Computed values

* c-silicon, pair made of Te at a substitutional site and In at a substitutional site (Te(Si)–In(Si)), in its lowest form at each charge: r2SCAN meta-GGA relaxation volume at charge +1, Fermi level at the top of the valence band 24.4 Å3, trace of the relaxation volume tensor for q = +1, E_F at the CBM 21.5 Å3, rate of change of the formation energy with equibiaxial tensile strain in (001), charge +1, Fermi level at the top of the valence band -186 meV/%, dE_f/dε for uniaxial stress ∥ [110] (ε > 0 in tension, q = +1, E_F = E_VBM, min. over orientations) -94 meV/%, maximum strain derivative of the defect formation energy over orientations, uniaxial tension along [110], charge state +1, Fermi level at the VBM -80 meV/%
* rhombohedral LAO (space group R3̄c), pair made of an O-site vacancy and Mg on the Al site (V(O)–Mg(Al)), in its lowest form at each charge: HSE06 hybrid DFT (remark: rough, as the host's stress is far from linear; not checked against measurements) relaxation volume at charge -1, Fermi level at the top of the valence band 5.1 Å3, trace of the relaxation volume tensor for q = -1, E_F at the CBM 6.5 Å3, rate of change of the formation energy with equibiaxial tensile strain in (001), charge -1, Fermi level at the top of the valence band -97 meV/%, dE_f/dε for uniaxial stress ∥ [100] (ε > 0 in tension, q = -1, E_F = E_VBM, min. over orientations) -76 meV/%, maximum strain derivative of the defect formation energy over orientations, uniaxial tension along [100], charge state -1, Fermi level at the VBM 7 meV/%
* corundum (aluminum oxide), pair made of a Cu interstitial defect and Ca on the Al site (Cuᵢ–Ca(Al)), in its lowest form at each charge: HSE06 hybrid DFT (remark: not checked against measurements) relaxation volume in charge state 0 22.2 Å3, rate of change of formation energy with (001) in-plane biaxial tensile strain at charge 0 -597 meV/%, ∂E_form/∂ε for [100] uniaxial loading with free lateral relaxation, tensile strain positive, charge 0 -209 meV/%
* HZO (HfZrO₄) (space group Pc), pair made of C on the O site and C on the O site (C(O)–C(O)), an ordered alloy, in its lowest form at each charge: DD-r2SCAN (remark: not checked against measurements) relaxation volume at charge +2, Fermi level at the top of the valence band 7.5 Å3, trace of the relaxation volume tensor for q = +2, E_F at the CBM 11.8 Å3, rate of change of the formation energy with equibiaxial tensile strain in (001), charge +2, Fermi level at the top of the valence band -101 meV/%, formation energy change per unit tensile strain under [100] uniaxial stress, q = +2, E_F at the valence band maximum 0 meV/%
* wurtzite gallium(III) nitride, pair made of Fe on the Ga site and F on the N site (Fe(Ga)–F(N)), in its lowest form at each charge: r2SCAN meta-GGA (remark: not checked against measurements) relaxation volume at charge +2, Fermi level at the top of the valence band 7.4 Å3, trace of the relaxation volume tensor for q = +2, E_F at the CBM 18.8 Å3, rate of change of the formation energy with equibiaxial tensile strain in (001), charge +2, Fermi level at the top of the valence band -209 meV/%, dE_f/dε for uniaxial stress ∥ [100] (ε > 0 in tension, q = +2, E_F = E_VBM, min. over orientations) -72 meV/%, maximum strain derivative of the defect formation energy over orientations, uniaxial tension along [100], charge state +2, Fermi level at the VBM -68 meV/%
* anatase TiO2 (space group I41/amd), N on O's site next to Y on Ti's site, in its lowest form at each charge: HSE06 hybrid DFT (remark: not checked against measurements) relaxation volume at charge +1, Fermi level at the top of the valence band 21.6 Å3, trace of the relaxation volume tensor for q = +1, E_F at the CBM 21.4 Å3
* m-hafnia, pair made of Si on the Hf site and Sc on the Hf site (Si(Hf)–Sc(Hf)), in its lowest form at each charge: DD-r2SCAN (remark: not checked against measurements) relaxation volume at charge -1, Fermi level at the top of the valence band 2.4 Å3, trace of the relaxation volume tensor for q = -1, E_F at the CBM 1.1 Å3, rate of change of the formation energy with equibiaxial tensile strain in (001), charge -1, Fermi level at the top of the valence band 62 meV/%, formation energy change per unit tensile strain under [100] uniaxial stress, q = -1, E_F at the valence band maximum -102 meV/%
* monoclinic gallium(III) oxide, pair made of Zn on the Ga site and Ge on the Ga site (Zn(Ga)–Ge(Ga)), in its lowest form at each charge: r2SCAN meta-GGA (remark: the pair may not be bound; not checked against measurements) relaxation volume at charge +2, Fermi level at the top of the valence band 2.7 Å3, trace of the relaxation volume tensor for q = +2, E_F at the CBM 17.1 Å3
* c-indium(III) oxide, pair made of Zn on the In site and N on the O site (Zn(In)–N(O)), in its lowest form at each charge: r2SCAN meta-GGA (remark: not checked against measurements) relaxation volume at charge +3, Fermi level at the top of the valence band 10.7 Å3, trace of the relaxation volume tensor for q = +3, E_F at the CBM 26.9 Å3
* sinoite (disilicon dinitride oxide), Au interstitial defect (Auᵢ), in the lowest form on its migration path: HSE06 hybrid DFT (remark: a rival form or path lies close; not checked against measurements) relaxation volume at charge -1, Fermi level at the top of the valence band 13.2 Å3, trace of the relaxation volume tensor for q = -1, E_F at the CBM 4.0 Å3
* cubic yttria (space group Ia3̄), pair made of an O-site vacancy and Zr on the Y site (V(O)–Zr(Y)), in its lowest form at each charge: r2SCAN meta-GGA (remark: not checked against measurements) relaxation volume at charge +1, Fermi level at the top of the valence band -5.4 Å3, trace of the relaxation volume tensor for q = +1, E_F at the CBM -1.1 Å3, lower bound over defect orientations of the formation energy change per unit tensile biaxial strain in the (001) plane, charge +1, Fermi level at VBM 47 meV/%, upper bound over defect orientations of the formation energy change per unit tensile biaxial strain in the (001) plane, charge +1, Fermi level at VBM 55 meV/%, dE_f/dε for uniaxial stress ∥ [110] (ε > 0 in tension, q = +1, E_F = E_VBM, min. over orientations) 2 meV/%, maximum strain derivative of the defect formation energy over orientations, uniaxial tension along [110], charge state +1, Fermi level at the VBM 36 meV/%
* zincblende cadmium telluride (space group F4̄3m), Ge on the Cd site (Ge(Cd)), in its lowest form at each charge: DD-r2SCAN (remark: not checked against measurements) relaxation volume at charge +2, Fermi level at the top of the valence band 4.8 Å3, trace of the relaxation volume tensor for q = +2, E_F at the CBM 31.6 Å3, rate of change of the formation energy with equibiaxial tensile strain in (001), charge +2, Fermi level at the top of the valence band -8 meV/%, formation energy change per unit tensile strain under [110] uniaxial stress, q = +2, E_F at the valence band maximum -4 meV/%
* zincite (zinc(II) oxide), pair made of Na on the Zn site and N on the O site (Na(Zn)–N(O)), in its lowest form at each charge: DD-r2SCAN (remark: not checked against measurements) relaxation volume at charge -1, Fermi level at the top of the valence band 6.3 Å3, trace of the relaxation volume tensor for q = -1, E_F at the CBM 3.8 Å3, rate of change of the formation energy with equibiaxial tensile strain in (001), charge -1, Fermi level at the top of the valence band -92 meV/%, formation energy change per unit tensile strain under [100] uniaxial stress, q = -1, E_F at the valence band maximum -25 meV/%
* 4H-silicon carbide, pair made of Al on the Si site and Al on the Si site (Al(Si)–Al(Si)), in its lowest form at each charge: r2SCAN meta-GGA (remark: not checked against measurements) relaxation volume at charge -1, Fermi level at the top of the valence band 7.2 Å3, trace of the relaxation volume tensor for q = -1, E_F at the CBM 6.8 Å3, rate of change of the formation energy with equibiaxial tensile strain in (001), charge -1, Fermi level at the top of the valence band -115 meV/%, dE_f/dε for uniaxial stress ∥ [100] (ε > 0 in tension, q = -1, E_F = E_VBM, min. over orientations) -78 meV/%, maximum strain derivative of the defect formation energy over orientations, uniaxial tension along [100], charge state -1, Fermi level at the VBM 18 meV/%
* cubic calcium fluoride, pair made of a Ca-site vacancy and Cd on the Ca site (V(Ca)–Cd(Ca)), in the lowest form on its migration path: HSE06 hybrid DFT (remark: a rival form or path lies close; not checked against measurements) relaxation volume at charge -2, Fermi level at the top of the valence band 17.7 Å3, trace of the relaxation volume tensor for q = -2, E_F at the CBM -6.7 Å3
* B1 magnesia, pair made of Na on the Mg site and Na on the Mg site (Na(Mg)–Na(Mg)), in its lowest form at each charge: HSE06 hybrid DFT (remark: not checked against measurements) relaxation volume at charge -1, Fermi level at the top of the valence band 11.5 Å3, trace of the relaxation volume tensor for q = -1, E_F at the CBM 1.2 Å3
* hafnon (hafnium orthosilicate), Au interstitial defect (Auᵢ), in the lowest form on its migration path: DFT (PBEsol) (remark: not checked against measurements) relaxation volume at charge +1, Fermi level at the top of the valence band 13.3 Å3, trace of the relaxation volume tensor for q = +1, E_F at the CBM 17.0 Å3
* α-quartz silicon dioxide (space group P3₂21), pair made of a Na interstitial defect and Sn on the Si site (Naᵢ–Sn(Si)), in its lowest form at each charge: r2SCAN meta-GGA (remark: depends on the cell's size; not checked against measurements) relaxation volume in charge state 0 41.8 Å3
* zincblende gallium(III) arsenide, Zn interstitial defect (Znᵢ), in the lowest form on its migration path: DFT (PBEsol) (remark: a rival form or path lies close; the same calculation in r2SCAN missed its lab check) relaxation volume in charge state 0 16.7 Å3
* B2 ruthenium aluminide, P on the Ru site (P(Ru)): RPBE (remark: not checked against measurements) trace of the relaxation volume tensor 2.6 Å3, rate of change of formation energy with (001) in-plane biaxial tensile strain -33 meV/%, formation energy change per unit tensile strain under [100] uniaxial stress -11 meV/%
* diamond (carbon), Sn-vacancy complex (V(C)–Sn(C)), in its lowest form at each charge: HSE06 hybrid DFT relaxation volume in charge state 0 10.3 Å3, rate of change of formation energy with (001) in-plane biaxial tensile strain at charge 0 -531 meV/%, rate of change of the formation energy with uniaxial-stress tensile strain along [110], q = 0, lowest value over orientations -404 meV/%, strain derivative of the defect formation energy for uniaxial stress along [110] (tensile strain positive), charge state 0, maximum over defect orientations -121 meV/%
* TiTaN₂ (space group I4₁/amd), fluorine trapped by the nitrogen vacancy, F next to 3 Ta and 3 Ti and 12 N: r2SCAN meta-GGA (remark: the real crystal is probably full of vacancies, unlike this ideal one; rough, from a coarse k-mesh) trace of the relaxation volume tensor 5.4 Å3
* wurtzite aluminum nitride (space group P6₃mc), pair made of Y on the Al site and Si on the Al site (Y(Al)–Si(Al)), in its lowest form at each charge: r2SCAN meta-GGA (remark: not checked against measurements) relaxation volume at charge +1, Fermi level at the top of the valence band 9.3 Å3, trace of the relaxation volume tensor for q = +1, E_F at the CBM 16.0 Å3, rate of change of the formation energy with equibiaxial tensile strain in (001), charge +1, Fermi level at the top of the valence band -138 meV/%, dE_f/dε for uniaxial stress ∥ [100] (ε > 0 in tension, q = +1, E_F = E_VBM, min. over orientations) -71 meV/%, maximum strain derivative of the defect formation energy over orientations, uniaxial tension along [100], charge state +1, Fermi level at the VBM -38 meV/%
* monoclinic ZrO2 (space group P21/c), N on O's site next to Ti on Zr's site, in its lowest form at each charge: HSE06 hybrid DFT (remark: not checked against measurements) relaxation volume at charge -1, Fermi level at the top of the valence band -3.8 Å3, trace of the relaxation volume tensor for q = -1, E_F at the CBM -3.2 Å3, rate of change of the formation energy with equibiaxial tensile strain in (001), charge -1, Fermi level at the top of the valence band 59 meV/%, formation energy change per unit tensile strain under [100] uniaxial stress, q = -1, E_F at the valence band maximum -11 meV/%